Computed values

r²SCAN run on tetragonal Ba3Mg2 in P4/mmm, tetragonal finished: magnetisation = 0.008 T, spin polarisation at Fermi level = -17 %
r²SCAN run on Zr3Co6Ga2 in Im-3m finished: magnetisation = 0.55 T, spin polarisation at Fermi level = -10 %
r²SCAN run on orthorhombic CsOsTaO6 in Imma, orthorhombic finished: magnetisation = 0.17 T, spin polarisation at Fermi level = 100 %
r²SCAN run on YCr2Al20 in Fd-3m finished: magnetisation = 0.10 T, spin polarisation at Fermi level = 2 %
r²SCAN run on orthorhombic Pd14AuTe in Amm2, orthorhombic finished: magnetisation = 0.11 T, spin polarisation at Fermi level = -31 %
r2SCAN+rVV10 run on rhombohedral Pb3EuI8 in R-3m, rhombohedral finished: magnetisation = 0.16 T
r2SCAN+rVV10 run on Rb2CaUS4 in P2/m finished: magnetisation = 0.10 T
r2SCAN+U run on monoclinic TlNpO(PO4) in C2/c, monoclinic finished: magnetisation = 0.27 T
r²SCAN run on hexagonal Zr2TiAl3 in P63/mmc, hexagonal finished: magnetisation = 0.088 T, spin polarisation at Fermi level = 31 %
r2SCAN+rVV10 run on tetragonal CaLaBi in I4/mmm, tetragonal finished: magnetisation = 0.053 T, spin polarisation at Fermi level = 5 %
r²SCAN run on cubic ZrFe4Ga in F-43m, cubic finished: magnetisation = 1.13 T, spin polarisation at Fermi level = -35 %
r2SCAN+rVV10 run on trigonal CsRbNbCl6 in P-31c, trigonal finished: magnetisation = 0.037 T